First-principles data

tetragonal La5Ir2Au in I4/mcm, tetragonal was studied in r2SCAN, where its density of states at the Fermi level with spin-orbit coupling equals 1.14 per eV per atom.
Within r2SCAN, hexagonal Cr2Co3Ir3 in P-6m2, hexagonal is found to have a density of states at the Fermi level with spin-orbit coupling of 0.70 per eV per atom and a spin-orbit-corrected cohesive energy E_coh of 5.09 eV/atom.